Computed values

ordered Mg₀.₂₅Zn₁.₇₅Ge [P4̄3m]
functional: GGA-PBEsol
remark: doubtful: the cell and its end members may not have kept one structure
ΔE_mix vs. Fm3̄m Mg₂Ge and Fm3̄m Zn₂Ge: 1.845 meV/atom